DFT results

Task: estimate the r²SCAN result for the CoSc$_{3}$C$_{4}$ (100) surface in Immm.
Answer: work function 3.67 eV

Q: What does r²SCAN+rVV10 give for Hf$_{2}$CoSe$_{6}$ in C2/m?
A: The volume is 21.9 Å³ per atom.

Task: estimate the r²SCAN+rVV10 result for AlSmSF$_{4}$ in Pm (remark: 4f levels left out).
Answer: theoretical least direct gap 1.34 eV

Q: What does r²SCAN give for BaAgTe2 in P21/c?
A: The net magnetic moment is 0.00 μB per atom.

Q: What does r²SCAN+U give for Mo$_{2}$GaFeMg$_{2}$O$_{8}$ in Imm2?
A: The volume is 11.1 Å³ per atom.

Q: What does r²SCAN give for Nd2Tb4O8(O2) in C2/m?
A: The formation energy is -3.50 eV per atom.

Q: What does r²SCAN give for Ga$_{2}$N in R-3m?
A: The theoretical band gap is 0.00 eV.

Task: estimate the r²SCAN result for LiBaSr2Sc2GaAs2O5 in Cmme.
Answer: density 4.99 g/cm³, energy above competing phases -10 meV/atom and cohesive energy 5.34 eV/atom

Task: estimate the HSE06 result for CuO in C2/c.
Answer: mean altermagnetic splitting in HSE06 0.079 eV

Q: What does BEEF-vdW give for BeZnTe$_{2}$ in I-42d (compare: mixture)?
A: The formation energy in BEEF-vdW is -0.397 eV per atom, the spread of the formation energy over BEEF-vdW's ensemble is 0.081 eV per atom, the spread of the energy above the mixture of its competing phases is 9 meV per atom and the share of the ensemble in which it lies below the mixture of its competing phases is 13 %.

Q: What does r²SCAN give for VO2(M1) in P21/c (no spin)?
A: The density is 4.74 g/cm³ and the cohesive energy is 6.02 eV/atom.
In the lab, VO2 (P21/c) shows a density of 4.65 g/cm³. In the lab, VO2 (P21/c) shows a cohesive energy of 5.96 eV per atom (heats of formation).

Task: estimate the r²SCAN result for GaTaZrHf$_{2}$Si in C2.
Answer: volume 18.5 Å³ per atom

Q: What does r²SCAN give for Ti$_{4}$CN$_{3}$ in R-3m?
A: The shear modulus is 205 GPa and the Young's modulus is 498 GPa.

Q: What does r²SCAN+rVV10 give for SbPSe$_{4}$ in C2/m?
A: The net magnetic moment is 0.00 μB per atom.

Q: What does r²SCAN give for L21 TiCo$_{2}$Si?
A: The volume is 11.7 Å³ per atom.

Q: What does r²SCAN give for TaZr$_{2}$Co$_{2}$N$_{5}$ in Pc?
A: The volume is 11.2 Å³ per atom.